Calculated properties

When Gd2PuO6 (Immm) is calculated with r2SCAN+U, the net spin moment is 1.8 μB/atom. We ran r2SCAN meta-GGA on Sn8CoCa2 (No. 123) and found that its net spin moment is 0.0 μB/atom. When Cu3Mn3Te2O16 (Cm) is calculated with r2SCAN+U, the net spin moment is 0.3 μB/atom. When Pd2VSe3 (P21/m) is calculated with r2SCAN+rVV10, the net spin moment is 0.0 μB/atom. When K2MnZr2S6 (C2/m) is calculated with r2SCAN+rVV10, the net spin moment is 0.0 μB/atom. When Pt3NiV2 (No. 25) is calculated with r2SCAN meta-GGA, the net spin moment is 0.0 μB/atom. When FeCsF4 (No. 129) is calculated with r2SCAN+U, the net spin moment is 0.0 μB/atom. We ran r2SCAN meta-GGA on Cu2Ni3Ca (No. 191) and found that its net spin moment is 0.1 μB/atom. We ran r2SCAN+rVV10 on AmAgBr6 (No. 12) and found that its net spin moment is 0.0 μB/atom. We ran r2SCAN+rVV10 on C9H11Cu2N15 (P-1) and found that its net spin moment is 0.0 μB/atom. We ran r2SCAN+U on Cr2Cu2O7 (No. 15) and found that its net spin moment is 0.0 μB/atom. When VRb3Br6 (No. 14) is calculated with r2SCAN+U+rVV10, the net spin moment is 0.2 μB/atom. We ran r2SCAN meta-GGA on MnFe3Co8Ga4 (R-3m) and found that its net spin moment is 1.3 μB/atom. We ran r2SCAN+rVV10 on RaFe2Se4 (I4/m) and found that its net spin moment is 0.0 μB/atom. When K2AuPuO6 (I4/mmm) is calculated with r2SCAN meta-GGA, the net spin moment is 0.0 μB/atom. When Zn2HfSc3 (No. 123) is calculated with r2SCAN meta-GGA, the net spin moment is 0.0 μB/atom.